According to DD-RSH-CAM, Nb_In in ordered In0.125Al0.875N (space group Cm) (atomically ordered alloy) has a nearest-neighbour Nb–N distance, charge state +2 of 1.92 Å, an off-center displacement of Nb (charge state +2) of 0.04 Å, a nearest-neighbour Nb–N distance, charge state +1 of 1.96 Å, an off-center displacement of Nb (charge state +1) of 0.10 Å, a nearest-neighbour Nb–N distance, charge state 0 of 2.04 Å and an off-center displacement of Nb (charge state 0) of 0.23 Å.